DFT results

GeP2S6 [R3] | r2SCAN + SOC (remark: The undoped crystal's own electrons and holes change the coefficient by 10 μV/K or more up to 10¹⁸ per cm³ at 900 K, and the second set's often at heavier doping and lower temperature too. Those values hang on the gap, and on giving electrons and holes the same relaxation time. r2SCAN usually makes a gap too narrow. HSE06 gives these bands a gap of 1.79 eV) | undoped conductivity over relaxation time (600 K) 0.00013 ×10¹⁸ per Ω m s | undoped conductivity over relaxation time (900 K) 0.011 ×10¹⁸ per Ω m s